DFT results

Formula; Symmetry; System; Functional; Remark; Isotropic ⁷³Ge hyperfine constant [MHz]; b(⁷³Ge) (hyperfine tensor with A∥ = a + 2b) [MHz]
rutile GeO2; P42/mnm; F on O's site next to a vacancy of Ge, charge -2, spin 1/2, about Cs symmetry, nucleus: Ge with 6 O at 1.77 to 1.95 Å, 3.36 Å from the atom with the most spin, mean of 2 alike; DD-PBE0 on HSE06 geometries; the isotropic part lacks core polarization; 0.95; -0.08
zinc-blende SiGe; -; copper interstitial defect, an ordered alloy, charge 0, spin 1/2, about Td symmetry, nucleus: Ge with 4 Si at 2.40 to 2.41 Å, 4.86 Å from the atom with the most spin, mean of 4 alike; PBEsol on HSE06 geometries; "probably depends on the cell's size; the isotropic part lacks core polarization"; -29.4; -0.77
Ge; -; divacancy (V2), at the measured lattice, charge -2, spin 1, about C2h symmetry, nucleus: Ge with 4 Ge at 2.45 to 2.46 Å, 6.19 Å from the atom with the most spin, mean of 4 alike; PBEsol on HSE06 geometries; "the ground state is unsure; probably depends on the cell's size; the isotropic part lacks core polarization"; -2.74; -0.16
β-Si3N4; -; defect pair of a germanium-for-silicon substitution and a carbon-for-nitrogen substitution, charge 0, spin 1/2, on the N site with 3 Si at a mean 1.73 Å, about Cs symmetry, nucleus: Ge with 3 N at 1.82 Å and 1 C at 1.86 Å, part of the defect, 1.86 Å from the atom with the most spin; DFT-HSE06; the isotropic part lacks core polarization; 21.7; -0.72
α-quartz SiO2; -; defect pair of a germanium-for-silicon substitution and a germanium-for-silicon substitution, charge -1, spin 1/2, about C1 symmetry, nucleus: Ge with 4 O at 1.79 to 1.92 Å, part of the defect and with the most spin; DD-PBE0 on HSE06 geometries; "this charge is never the stable one; the isotropic part lacks core polarization"; -642; -13.0